Computed values

## bare β-Si3N4(0001), C atom (bonded to 3 H and C; 2.0 Å above the adsorbate-free surface's top heavy atom; one of 2 alike) of intact adsorbed AlEt3, coverage 0.67 per nm²
r2SCAN ΔSCF on r2SCAN+rVV10 geometries results
remark: not checked against measurements; the surface is metastable, as it has a lower form; at best metastable, as a reacted form is lower
C 1s BE shift from gas-phase Et3Al (reference atom: C bonded to 3 H and C): 0.53 eV
ground-state (initial-state) contribution to the C 1s CLS relative to C bonded to 3 H and C in gas-phase AlEt3: 2.30 eV
screening contribution to the C 1s CLS with respect to C bonded to 3 H and C in AlEt3(g): -1.77 eV

## a-InZnO (In:Zn = 1:2), O atom (bonded to 2 In and 2 Zn; 3.04 Å from the defect) at interstitial H (charge +1; as a hydroxyl; nearest metals Zn at 2.4 Å, Zn at 2.5 Å, Zn at 2.6 Å, In at 2.7 Å and Zn at 3.0 Å)
r²SCAN results
remark: such values missed their lab check; a learned potential made the glass
¹⁷O C_Q: -3.24 MHz
quadrupole asymmetry parameter η: 0.55